Simulation summary

amorphous InGaZnO4, O atom (bonded to 1 In, 2 Ga and 1 Zn; 3.17 Å from the defect) at an O vacancy holding one H (charge -1; as H on metal; the missing O was bonded to 1 In, 1 Ga and 2 Zn; nearest metals Ga at 1.7 Å, Zn at 2.0 Å, Zn at 2.4 Å, In at 3.1 Å and Ga at 3.2 Å) / HSE06 on r²SCAN geometries (remark: such values missed their lab check; a learned potential made the glass; it may ionize in a larger cell; metals trap two of the electrons, and in HSE06 such forms are almost never as stable as charge +1) / quadrupole coupling C_Q of ¹⁷O -2.38 MHz